First-principles data

According to PBEsol on r2SCAN+rVV10 geometries, a freestanding ZrO2 membrane with (111) faces and 5 cation layers, derived from the polar oIII polymorph (Pca2_1) (bulk P along [001], NH3 surface density of 3 per 46 Å² on each of the two faces) (remark: not checked against measurements) has a relative energy of the parent bulk polymorph, referenced to bulk monoclinic P21/c of 52.3 meV per cation. According to LDA on r2SCAN+rVV10 geometries, a free-standing (001) film of 2 cation layers cut from polar orthorhombic (Pca21) HfO2 (polar axis c, bare, faces named by its polarization as cut) (remark: not checked against measurements) has a relative energy of the parent bulk polymorph, referenced to bulk monoclinic P21/c of 48.6 meV per cation. According to one-shot HSE06 on r2SCAN+rVV10 orbitals and geometries, a T-phase (P42/nmc) Hf0.5Zr0.5O2 (100) film with 8 layers of metal ions and vacuum on both sides (indexing cell 3.6 × 3.6 × 5.2 Å, alternate-plane Hf/Zr order, substitution per face: 3 NH for O per 37 Å²) (remark: not checked against measurements) has a relative energy of the parent bulk polymorph, referenced to bulk monoclinic P21/c of 125.5 meV per cation.